First-principles data

When Y$_4$SbAs$_2$Se (P2/m, #10) is calculated with r²SCAN+rVV10, the rigidity modulus is 52.7 GPa, the elastic modulus is 129 GPa, the Poisson coefficient is 0.23, the D$_{calc}$ is 5.74 g cm⁻³, the bulk modulus is 79.1 GPa and the universal elastic anisotropy index is 0.73.

We ran DFT-r2SCAN on IrRh$_4$Ti$_5$ (P4/mmm, #123) and found that its rigidity modulus is 66.8 GPa, its elastic modulus is 181 GPa, its Poisson coefficient is 0.35, its D$_{calc}$ is 9.48 g cm⁻³, its bulk modulus is 203 GPa and its universal elastic anisotropy index is 0.26.

We ran DFT-r2SCAN on Cr$_2$BaAs$_2$ (I4/mmm, #139) and found that its rigidity modulus is 30.1 GPa, its elastic modulus is 76.4 GPa, its Poisson coefficient is 0.27, its D$_{calc}$ is 5.75 g cm⁻³, its bulk modulus is 54.9 GPa and its universal elastic anisotropy index is 0.39.

We ran r²SCAN+rVV10 on PbSe (Cm, #8) and found that its rigidity modulus is 9.6 GPa, its elastic modulus is 26.2 GPa, its Poisson coefficient is 0.36, its D$_{calc}$ is 8.00 g cm⁻³, its bulk modulus is 30.4 GPa and its universal elastic anisotropy index is 9.3. When PbSe (Fm-3m) is measured, the Young's modulus is 64.3 GPa (polycrystal, PECS sintered, resonant ultrasound spectroscopy). When PbSe (NaCl type, Fm-3m) is measured, the density is 8.274 g/cm³ (300 K). When PbSe (clausthalite, Fm-3m) is measured, the shear modulus is 25.9 GPa. When PbSe (cubic, Fm-3m) is measured, the bulk modulus is 47.7 GPa (from single-crystal elastic constants). When PbSe (rock salt, Fm-3m) is measured, the Poisson's ratio is 0.29 (ultrasonic sound velocity).